Simulation summary

trigonal AlGaInP3 in No. 156 / MACE-MPA-0 (machine-learned potential) / modulus of rigidity (Hill average) 38.11 GPa / Young's modulus E in the Hill approximation 98.77 GPa / C11 136.8 GPa / C12 52.80 GPa / C13 47.22 GPa / C33 158.7 GPa